* TiZr2GeO8 (space group Pmmm): DFT (r2SCAN) (remark: doubtful: the cell and its end members may not have kept one structure) energy of mixing from Zr3GeO8 and Ti3GeO8 in the Pmmm structure 49.09 meV/atom